DFT results

compound & space group & method & result \\
\hline
orthorhombic Y$_{3}$Co$_{3}$Cu & Cmcm & r2SCAN meta-GGA & avg. Bader charge (Y) 1.46 e; avg. Bader charge (Co) -1.20 e; avg. Bader charge (Cu) -0.78 e \\
tetragonal Sc$_{4}$HfRu & P4/mmm & r2SCAN meta-GGA & avg. Bader charge (Sc) 1.10 e; avg. Bader charge (Hf) -1.87 e; avg. Bader charge (Ru) -2.52 e \\
maghrebite (MgAl$_{2}$(AsO$_{4}$)$_{2}$(OH)$_{2}$·8H$_{2}$O) & - & r2SCAN meta-GGA & avg. Bader charge (Mg) 1.78 e; avg. Bader charge (Al) 2.61 e; avg. Bader charge (H) 0.63 e; avg. Bader charge (As) 2.86 e; avg. Bader charge (O) -1.34 e \\
orthorhombic Ho$_{2}$SiO$_{4}$S & Pbcm & r2SCAN meta-GGA & avg. Bader charge (Ho) 2.19 e; avg. Bader charge (Si) 3.31 e; avg. Bader charge (O) -1.59 e; avg. Bader charge (S) -1.32 e \\
orthorhombic CsSbPoO$_{6}$ & Imma & r2SCAN meta-GGA & avg. Bader charge (Cs) 0.91 e; avg. Bader charge (Sb) 3.13 e; avg. Bader charge (Po) 3.05 e; avg. Bader charge (O) -1.18 e \\
Rb3CaMg2Br9 & P-3m1 & r2SCAN+rVV10 & avg. Bader charge (Rb) 0.88 e; avg. Bader charge (Ca) 1.54 e; avg. Bader charge (Mg) 1.72 e; avg. Bader charge (Br) -0.85 e \\
monoclinic Zn$_{2}$AlAsO$_{6}$ & C2/c & r2SCAN meta-GGA & avg. Bader charge (Zn) 1.36 e; avg. Bader charge (Al) 2.59 e; avg. Bader charge (As) 2.87 e; avg. Bader charge (O) -1.36 e \\
monoclinic In$_{3}$SnBi & C2/m & r2SCAN+rVV10 & avg. Bader charge (In) 0.09 e; avg. Bader charge (Sn) -0.04 e; avg. Bader charge (Bi) -0.24 e \\
half-Heusler DyPdBi & - & r2SCAN meta-GGA & avg. Bader charge (Dy) 1.62 e; avg. Bader charge (Pd) -1.05 e; avg. Bader charge (Bi) -0.57 e \\
monoclinic KTlZnCl$_{4}$ & P2$_{1}$/m & r2SCAN+rVV10 & avg. Bader charge (K) 0.87 e; avg. Bader charge (Tl) 0.79 e; avg. Bader charge (Zn) 1.14 e; avg. Bader charge (Cl) -0.70 e \\
MgZrRuRh & P4mm & r2SCAN meta-GGA & avg. Bader charge (Mg) 1.57 e; avg. Bader charge (Zr) 1.57 e; avg. Bader charge (Ru) -1.59 e; avg. Bader charge (Rh) -1.55 e \\
tetragonal CrHfVO$_{6}$ & P4$_{2}$nm & r2SCAN+U & avg. Bader charge (Cr) 1.94 e; avg. Bader charge (Hf) 2.73 e; avg. Bader charge (V) 2.42 e; avg. Bader charge (O) -1.18 e \\
OsO4 & C2/c & r2SCAN+rVV10 & avg. Bader charge (Os) 2.84 e; avg. Bader charge (O) -0.71 e \\
rhombohedral Mg$_{12}$Ga$_{6}$Al & R-3 & r2SCAN meta-GGA & avg. Bader charge (Mg) 1.35 e; avg. Bader charge (Ga) -2.02 e; avg. Bader charge (Al) -4.01 e \\
cubic Zr$_{6}$Cu$_{16}$Al$_{7}$ & Fm-3m & r2SCAN meta-GGA & avg. Bader charge (Zr) 1.40 e; avg. Bader charge (Cu) -1.12 e; avg. Bader charge (Al) 1.36 e \\
monoclinic PdSbTe$_{4}$ & P2/m & r2SCAN+rVV10 & avg. Bader charge (Pd) -0.13 e; avg. Bader charge (Sb) 0.51 e; avg. Bader charge (Te) -0.10 e \\
tetragonal RuPt$_{5}$ & P4/mmm & r2SCAN meta-GGA & avg. Bader charge (Ru) 0.42 e; avg. Bader charge (Pt) -0.08 e \\
rhombohedral Li$_{4}$MnPu$_{3}$Se$_{8}$ & R-3m & r2SCAN meta-GGA & avg. Bader charge (Li) 0.91 e; avg. Bader charge (Mn) 1.21 e; avg. Bader charge (Pu) 1.76 e; avg. Bader charge (Se) -1.27 e \\
cubic Fe$_{2}$AlGe & Pm-3m & r2SCAN meta-GGA & avg. Bader charge (Fe) -0.80 e; avg. Bader charge (Al) 1.79 e; avg. Bader charge (Ge) -0.20 e \\
tetragonal Ba$_{3}$AgZn$_{2}$ & P4/mmm & r2SCAN meta-GGA & avg. Bader charge (Ba) 1.08 e; avg. Bader charge (Ag) -1.10 e; avg. Bader charge (Zn) -1.07 e \\
Ti4ZnPN2 & P-6m2 & r2SCAN meta-GGA & avg. Bader charge (Ti) 1.53 e; avg. Bader charge (Zn) -0.96 e; avg. Bader charge (P) -1.36 e; avg. Bader charge (N) -1.90 e \\
monoclinic Mn$_{2}$P$_{5}$O$_{16}$ & P2/c & r2SCAN+U & avg. Bader charge (Mn) 2.08 e; avg. Bader charge (P) 3.89 e; avg. Bader charge (O) -1.48 e \\
half-Heusler HfRhSb & F-43m & r2SCAN meta-GGA & avg. Bader charge (Hf) 1.71 e; avg. Bader charge (Rh) -1.40 e; avg. Bader charge (Sb) -0.32 e \\
tetragonal ScZr$_{2}$Rh & I4/mmm & r2SCAN meta-GGA & avg. Bader charge (Sc) 1.38 e; avg. Bader charge (Zr) 0.24 e; avg. Bader charge (Rh) -1.86 e \\
orthorhombic La$_{3}$Pd$_{5}$ & Cmcm & r2SCAN meta-GGA & avg. Bader charge (La) 1.47 e; avg. Bader charge (Pd) -0.88 e \\
monoclinic Sc$_{4}$TeSe & P2$_{1}$/m & r2SCAN meta-GGA & avg. Bader charge (Sc) 0.90 e; avg. Bader charge (Te) -1.79 e; avg. Bader charge (Se) -1.80 e \\
Sc4IrGa3 & Pmm2 & r2SCAN meta-GGA & avg. Bader charge (Sc) 1.50 e; avg. Bader charge (Ir) -2.18 e; avg. Bader charge (Ga) -1.27 e \\
hexagonal La$_{2}$ZnAl$_{3}$ & P6$_{3}$/mmc & r2SCAN meta-GGA & avg. Bader charge (La) 1.03 e; avg. Bader charge (Zn) -0.76 e; avg. Bader charge (Al) -0.44 e \\
NiIrGaAl & P4mm & r2SCAN meta-GGA & avg. Bader charge (Ni) -0.91 e; avg. Bader charge (Ir) -1.75 e; avg. Bader charge (Ga) 0.54 e; avg. Bader charge (Al) 2.12 e \\
Ca3Au2Ga4 & C2/m & r2SCAN meta-GGA & avg. Bader charge (Ca) 1.39 e; avg. Bader charge (Au) -1.30 e; avg. Bader charge (Ga) -0.39 e \\
2H-gallium antimonide & - & r2SCAN+rVV10 & avg. Bader charge (Ga) 0.38 e; avg. Bader charge (Sb) -0.38 e \\
tetragonal PdCrGeO$_{6}$ & P4$_{2}$nm & r2SCAN meta-GGA & avg. Bader charge (Pd) 1.60 e; avg. Bader charge (Cr) 2.11 e; avg. Bader charge (Ge) 2.57 e; avg. Bader charge (O) -1.05 e \\